DFT results

We ran r²SCAN+rVV10 on the reaction Hf(OtBu)4 → C16H35HfO4* + H* (by C-H scission; Hf(OtBu)4 = tetrakis(tert-butoxo)hafnium) at a full inhibitor layer of trimethoxy(propyl)silane (bound by Si(nPr)(OMe)3 → SiC6H15O3* + ½ H2; 1.9 per nm²) on clean (0001) surface of ruthenium (surface cell area 1.57 nm²) (remark: an unconfirmed saddle; the inhibitors move aside, over an unknown barrier) and found that its q_Bader of the reacting C atom at the transition state is -0.16 e and its q_Bader of the reacting H atom at the transition state is -0.06 e.

When the reaction HfCp(NMe2)3 → C11H22HfN3* + H* (by C-H scission; HfCp(NMe2)3 = (cyclopentadienyl)tris(dimethylamido)hafnium) at a full inhibitor layer of bis(dimethylamino)dimethylsilane (bound by SiMe2(NMe2)2 → SiC4H12N* + C2H6N*; 1.3 per nm²), less one molecule per cell, on clean (110) surface of tungsten (surface cell area 1.48 nm²) is calculated with r²SCAN+rVV10 (remark: an unconfirmed saddle), the q_Bader of the reacting C atom at the transition state is -0.58 e and the q_Bader of the reacting H atom at the transition state is -0.17 e.

When the reaction Mo(CO)6 → Mo(CO)5* + CO* at a full inhibitor layer of aniline (bound by aniline → C6H6N* + ½ H2; 2.6 per nm²) on clean (110) surface of molybdenum (surface cell area 1.54 nm²) is calculated with r²SCAN+rVV10, the q_Bader of the reacting C atom at the transition state is 0.34 e.